First-principles data

HSE06 ΔSCF on r²SCAN+rVV10 geometries gives a surface Zr atom (bonded to 6 O; 1.8 Å below the adsorbate-free surface's top heavy atom) beside intact adsorbed GaEt3 on hydroxylated m-ZrO$_{2}$($\bar{1}$11) slab with 4.5 bridge-bonded OH per nm² of surface (surface coverage 0.75 nm⁻²) (remark: its lab check passed, but had no case like this; its calibration, in a metal, may not carry over; a bond of the surface opens; less sure for a transition metal in a compound) a binding energy E$_{b}$ of the zirconium 3d5/2 level with respect to the vacuum level of the surface without adsorbates (calibrated to one measured line) of 186.19 eV.